First-principles data

## substrate-free Hf₀.₅Zr₀.₅O₂ film 5 cation layers thick, cut parallel to the (101) plane of the tetragonal P42/nmc crystal, 1 H₂O adsorbed on each side of the slab per 45 Å² cell, Hf and Zr on alternating planes, indexed to a 3.6 × 3.6 × 5.2 Å bulk cell
r2SCAN+rVV10 results
remark: not checked against measurements
tensile (+) or compressive (−) surface stress along the cell's 7.16 Å axis: 2.01 N/m
surface stress f_⊥ (perpendicular to the 7.16 Å cell edge, positive for tension): 3.36 N/m
magnitude of the surface shear stress along the 7.16 Å cell edge: 0.18 N/m